Simulation summary

(100) Co2NiB surface (#82), 8.4 Å film by HSE06 => electron work function 4.4 eV
CaNi5Al7 (#5), Ga substitutional on Al (Ga_Al) (next to 6 Al and 4 Ni), 1 in 14 by r²SCAN => lattice parameter a 9.914 Å, unit-cell parameter b 8.436 Å, cell parameter along the c axis 4.957 Å, average distance from the dopant site to its 10 nearest neighbors 2.602 Å, volumetric strain based on volume per atom -0.149 %
CaNi4Ge6 (#121) by r2SCAN+SOC => calculated bandgap 0.0 eV
(11-20) RbPtO6I surface (#149), 7.8 Å film by PBEsol => surface energy 1.0 J/m^2